Crystal, Symmetry, Case, Method, Remark, Result
wolframite-type NiMoO4, -, "bismuth replacing molybdenum, 1 of 8 replaced", DFT (r2SCAN), not the ground state, a-axis lattice constant 4.574 Å; length of lattice vector b 5.664 Å; lattice parameter c 4.900 Å; average nearest-neighbor distance at the 6-coordinate dopant site 2.108 Å; volume change per atom 0.889 %
SbTeBr, "C2/m, monoclinic", -, r2SCAN+D3(BJ), -, a-axis lattice constant 15.01 Å; length of lattice vector b 4.182 Å; lattice parameter c 7.195 Å
Ruddlesden-Popper Ba2SnO4, -, "zirconium replacing tin, 1 of 5 replaced", DFT (r2SCAN), -, a-axis lattice constant 4.161 Å; lattice parameter c 13.36 Å; average nearest-neighbor distance at the 6-coordinate dopant site 2.097 Å; volume change per atom 0.512 %
BaBr2F8, "I-4, tetragonal", -, DFT (r2SCAN), -, a-axis lattice constant 9.679 Å; lattice parameter c 8.005 Å
Sn5STe4, "C2/m, monoclinic", -, DFT (r2SCAN), -, a-axis lattice constant 7.673 Å; length of lattice vector b 4.430 Å; lattice parameter c 18.17 Å
In2AlN3, "R3, rhombohedral", "carbon replacing nitrogen (site 2 of 4), 1 of 24 replaced", DFT (r2SCAN), -, a-axis lattice constant 5.864 Å; lattice parameter c 16.64 Å; average nearest-neighbor distance at the 4-coordinate dopant site 2.094 Å; volume change per atom 0.483 %
TeO3, "R-3c, rhombohedral", "tantalum replacing tellurium, 12.5% Ta substitution", DFT (r2SCAN), -, a-axis lattice constant 4.991 Å; lattice parameter c 13.17 Å; average nearest-neighbor distance at the 6-coordinate dopant site 1.956 Å; volume change per atom 2.601 %
SrCaZn2Sn2, P3m1, "Sc substituting for Sr, 1 in 4", DFT (PBEsol), -, a-axis lattice constant 4.654 Å; lattice parameter c 7.476 Å; average nearest-neighbor distance at the 14-coordinate dopant site 3.332 Å; volume change per atom -3.889 %